Calculated properties

| Crystal | Space group | Theory | Remark | Energy relative to the composition-weighted average of Ca3BN3 and Zn3BN3 in their P4/mmm forms [meV/atom] |
|---|---|---|---|---|
| Ca3Zn3B2N6 | I4mm | DFT-PBE | doubtful: the cell and its end members may not have kept one structure | 25.71 |
| tetragonal CaZn5B2N6 | I4/mmm, #139 | DFT-PBEsol | doubtful: it includes the strain energy of another functional's geometry | 59.04 |